First-principles data

At the HSE06@PBE level, GeSiO4 (P21) shows a theoretical band gap of 6.1 eV.
At the PBEsol level, TiW (P21/m) shows an average volume per atom of 16 Å3/atom.
At the r2SCAN level, Ir2AgCuAl12 (P3m1) (at 20 GPa) shows a cell length a of 4.164 Å, a c-axis lattice parameter of 14.76 Å, a theoretical density of 6.592 g/cm^3, an average nearest-neighbour interatomic distance of 2.421 Å, a minimum first-shell coordination distance d_min of Ir of 2.395 Å and a longest Ir bond length in the first coordination shell of 2.800 Å.
According to MACE-MPA-0 (machine-learned potential), SiCu3 (Pm-3m) (remark: without LO-TO splitting) has a maximum zone-center phonon frequency (no LO-TO splitting) of 259 cm⁻¹.
According to LDA, an atomically thin sheet of BiSbSe3 (remark: doubtful) has an electron affinity χ of 5.1 eV.
At the PBE level, HfNbO4 (I41md) shows a theoretical density of 7.463 g/cm^3, an average nearest-neighbour interatomic distance of 2.044 Å, a cell length a of 6.863 Å, a c-axis lattice parameter of 6.338 Å and an average Nb-site bond length (6 nearest neighbors) of 2.060 Å.
According to Tersoff (force field), ordered Si0.375Ge0.625 (Pm) (+2% biaxial strain in the (010) plane, other dimensions held) has a strain energy per atom of 10.64 meV atom⁻¹ and an average of the two in-plane principal stresses (tension taken as positive) of 3.777 GPa.
According to PET-MAD-S 1.6 (machine-learned potential), LaAsSe3 (P21/m) has an average volume per atom of 26 Å3/atom.
According to PET-OMat-S (machine-learned potential), ordered Hf0.5Zr0.5N (P4/mmm) has an elastic modulus C44 of 102.0 GPa, a Poisson's ratio from the Hill-averaged bulk and shear moduli of 0.274, a polycrystalline longitudinal sound velocity of 6.374 km s⁻¹, a transverse acoustic velocity v_T in polycrystalline form of 3.559 km s⁻¹ and an elastic-constant Debye temperature T_D of 516.9 K.
At the LDA level, Fe2OSe (I-4m2) (remark: not the ground state) shows a density of states within about 0.2 eV of the Fermi energy of 1.083 states/eV per atom and a ⟨v_F⟩ of 1.300 10⁵ m/s.
At the PBEsol level, LiAgGa2S4 (I-42m) (-1.2% biaxial strain in the (001) plane) shows a cell length a of 5.179 Å, a c-axis lattice parameter of 11.88 Å, a theoretical density of 3.986 g/cm^3, an average nearest-neighbour interatomic distance of 2.322 Å, a minimum first-shell coordination distance d_min of Ga of 2.284 Å and a longest Ga bond length in the first coordination shell of 2.284 Å.
According to LDA, CSi9 (I-4) (remark: doubtful: it includes the strain energy of another functional's geometry) has an enthalpy of formation of 0.1 eV/atom.